r²SCAN+D3(BJ) gives orthorhombic Ca2HFBrCl (I212121) (remark: doubtful) a direction-averaged hole mass mh (harmonic mean) of 1.512 m₀ and a Poisson's ratio (Voigt–Reuss–Hill average) of 0.224. HISS predicts that a 2D slab of monoclinic ordered MoS0.5SeTe0.5 (Cm) (4-layer) (remark: doubtful) has a direction-averaged hole mass mh (harmonic mean) of 1.118 m₀. r²SCAN+rVV10 gives a sheet of Hf3TiS3Se5 (Pm) (1 layer) a direction-averaged hole mass mh (harmonic mean) of 0.185 m₀. r²SCAN+D3(BJ) predicts that monoclinic YSc4AlN6 (C2/m) has a direction-averaged hole mass mh (harmonic mean) of 0.367 m₀. LDA predicts that TlGeF2Br (P21/m) has a direction-averaged hole mass mh (harmonic mean) of 0.894 m₀. HSE06 gives CsLiCdSe2 (I-4m2) a direction-averaged hole mass mh (harmonic mean) of 0.770 m₀. WC predicts that cubic Ag3InTiSe4 (P-43m) has a direction-averaged hole mass mh (harmonic mean) of 0.607 m₀. r2SCAN predicts that Ba2PbF6 (Immm) has a direction-averaged hole mass mh (harmonic mean) of 3.058 m₀. GLLB-SC predicts that HfPt2S2Se4 (C2/m) has a direction-averaged hole mass mh (harmonic mean) of 0.699 m₀. HSE06 gives monoclinic SrAgSbSe3 (P21/m) a direction-averaged hole mass mh (harmonic mean) of 1.300 m₀ and a highest Γ-point phonon frequency of the simulation cell of 186.4 cm^-1. rev-vdW-DF2 gives triclinic ordered H2Al0.5In0.5Cl5 (P1) (remark: doubtful) a direction-averaged hole mass mh (harmonic mean) of 2.279 m₀. r²SCAN+D3(BJ)+SOC predicts that Rb2SnZn2Te4 (C2/m) (remark: doubtful) has a direction-averaged hole mass mh (harmonic mean) of 0.763 m₀. LDA predicts that LiTaO2 (P63/mmc) has a direction-averaged hole mass mh (harmonic mean) of 0.650 m₀. PBEsol predicts that monoclinic ordered RbKAgAs0.25P0.75 (Cm) (remark: doubtful) has a direction-averaged hole mass mh (harmonic mean) of 2.615 m₀. r2SCAN predicts that RhSbO4 (P21/c) (remark: doubtful) has a direction-averaged hole mass mh (harmonic mean) of 2.619 m₀. OFR2 gives tetragonal K3Rb2AuO2Te (P-4m2) (remark: doubtful) a direction-averaged hole mass mh (harmonic mean) of 1.946 m₀. r²SCAN+D3(BJ) gives trigonal GeGaSbSe (P3m1) a direction-averaged hole mass mh (harmonic mean) of 0.257 m₀. LDA gives a 2D slab of orthorhombic ScInTe3 (Cmc21) (2-layer) a direction-averaged hole mass mh (harmonic mean) of 0.212 m₀. r2SCAN gives monoclinic Cs2CaZn2Se2S2 (C2/m) (remark: doubtful) a direction-averaged hole mass mh (harmonic mean) of 0.770 m₀. HSE06 predicts that Ba2UMnS6 (Fm-3m) has a direction-averaged hole mass mh (harmonic mean) of 0.580 m₀ and a highest spin magnetic moment among all atomic sites of 4.217 μ_B. rev-vdW-DF2 gives a 2D slab of triclinic NbOBr2 (P-1) (1L) (remark: doubtful) a direction-averaged hole mass mh (harmonic mean) of 7.446 m₀. r²SCAN+D3(BJ) gives a sheet of Sb2S2Te (R3m) (1 layer) a direction-averaged hole mass mh (harmonic mean) of 0.541 m₀. LDA gives orthorhombic RbAg2Cl3 (Immm) a direction-averaged hole mass mh (harmonic mean) of 1.041 m₀. PBEsol gives trigonal RbKNaSb (P-3m1) a direction-averaged hole mass mh (harmonic mean) of 0.687 m₀, an isotropic shear modulus μ (Hill approximation) of 9.24 GPa, a VRH-averaged elastic modulus E of 22.79 GPa, a C11 of 30.14 GPa and a C12 of 9.20 GPa. LDA gives monoclinic YSc2AlInN5 (C2/m) (remark: doubtful) a direction-averaged hole mass mh (harmonic mean) of 0.727 m₀. PBEsol+D3(BJ) gives monoclinic Cs2SrSnGeSe4 (Cm) (remark: doubtful) a direction-averaged hole mass mh (harmonic mean) of 0.523 m₀. HISS predicts that MgMn2Cl6 (C2/m) (remark: not the ground state; doubtful) has a direction-averaged hole mass mh (harmonic mean) of 2.336 m₀. rVV10 predicts that a 2D slab of monoclinic ZrSnSe4 (P21/m) (2-layer) has a direction-averaged hole mass mh (harmonic mean) of 0.342 m₀. r²SCAN+D3(BJ) predicts that a 2D slab of trigonal InGeTe3 (P-31m) (1L) (remark: doubtful) has a direction-averaged hole mass mh (harmonic mean) of 0.276 m₀. PBEsol gives trigonal KAsSeO6 (P312) (remark: doubtful) a direction-averaged hole mass mh (harmonic mean) of 5.843 m₀. r2SCAN gives monoclinic Tl2SeSO4F2 (Pm) (remark: doubtful) a direction-averaged hole mass mh (harmonic mean) of 2.237 m₀. WC predicts that orthorhombic Sc3Al2As3Se3 (Pmm2) has a direction-averaged hole mass mh (harmonic mean) of 1.211 m₀.